formula, space group, case, method, lowest optical phonon at the zone centre (negative if imaginary) [cm⁻¹]
RhPdO₂ delafossite, -, "ε_[112̄0] = -2%, uniaxial", HSE06, 153.3
TaCo2B2, I4/mmm, "-2.25% biaxial strain in the (110) plane, other dimensions held", PBEsol, 172.4